First-principles data

With r2SCAN meta-GGA, we obtain for Cu2GeSnY2 [P-6m2, #187] (at the lattice parameters of La2Cu2GeSn) a lowest ω_opt(Γ) (< 0 if imaginary) of 19.74 cm⁻¹.

Calculations on MgO8Zn7 [P3m1, #156] (-1.5% isotropic strain within the (0001) plane) with r2SCAN meta-GGA yield a lowest ω_opt(Γ) (< 0 if imaginary) of 88.39 cm⁻¹, a direction-averaged optical dielectric constant of 4.049 and a polarization-averaged long-wavelength refractive index of 2.012.

Calculations on Mg3MoP4 [Pmn2_1, #31] (+1% axial strain along [100] at fixed cross-section) with PET-OMAD-S (machine-learned potential) yield a lowest ω_opt(Γ) (< 0 if imaginary) of 51.51 cm⁻¹.

With HSE06 hybrid DFT, we obtain for BiInO8Ta2 [P-1, #2] (-0.8% isotropic strain within the (001) plane) a lowest ω_opt(Γ) (< 0 if imaginary) of 52.03 cm⁻¹.

Calculations on Cl6IrLiTl2 [I4/m, #87] with HSE06 hybrid DFT yield a lowest ω_opt(Γ) (< 0 if imaginary) of -102.5 cm⁻¹.

With DFT (PBEsol), we obtain for S2Sr [Immm, #71] a lowest ω_opt(Γ) (< 0 if imaginary) of 115.1 cm⁻¹.

Calculations on CO3Sr [R3m, #160] (uniaxial [1-100] strain of -1%) with MACE-MPA-0 (machine-learned potential) yield a lowest ω_opt(Γ) (< 0 if imaginary) of 52.92 cm⁻¹.

Calculations on Pt3S3Se5Ti [Pm, #6] (at the lattice parameters of ZrPt3S3Se5) with r²SCAN+D3(BJ) yield a lowest ω_opt(Γ) (< 0 if imaginary) of -26.84 cm⁻¹.

Calculations on Pb7Sn3 [C2/m] (on the lattice of In7Sn3) with DFT (PBEsol) yield a lowest ω_opt(Γ) (< 0 if imaginary) of 21.80 cm⁻¹.

With DFT (PBEsol), we obtain for GeS2Se2Si [C2, #5] a lowest ω_opt(Γ) (< 0 if imaginary) of 57.11 cm⁻¹, a direction-averaged optical dielectric constant of 6.700, an average lattice thermal conductivity at 300 K of 3.958 W m⁻¹ K⁻¹, an orientation-averaged phonon thermal conductivity at 300 K for isotopically pure material of 4.059 W m⁻¹ K⁻¹ and a polarization-averaged long-wavelength refractive index of 2.588.

With SevenNet-l3i5 (machine-learned potential), we obtain for CaHfLa2O6 [R3, #146] a lowest ω_opt(Γ) (< 0 if imaginary) of 103.5 cm⁻¹.

Calculations on Mo3Ta2 [R-3m, #166] with PET-OMat-S (machine-learned potential) yield a lowest ω_opt(Γ) (< 0 if imaginary) of 147.8 cm⁻¹.

Calculations on AsBaCs [P4/nmm, #129] with DFT (PBEsol) yield a lowest ω_opt(Γ) (< 0 if imaginary) of 21.34 cm⁻¹.

With SevenNet-l3i5 (machine-learned potential), we obtain for Ga3Ge2O14SbSr3 [P321, #150] a lowest ω_opt(Γ) (< 0 if imaginary) of 44.91 cm⁻¹.

Calculations on Ni6TaV [Cmmm, #65] (+3% axial strain along [100] at fixed cross-section) with DFT (PBEsol) yield a lowest ω_opt(Γ) (< 0 if imaginary) of 107.0 cm⁻¹.

Calculations on Nb5In [P4/mmm] (+1.2% biaxial strain in the (001) plane) with DFT (PBEsol) yield a lowest ω_opt(Γ) (< 0 if imaginary) of 90.98 cm⁻¹.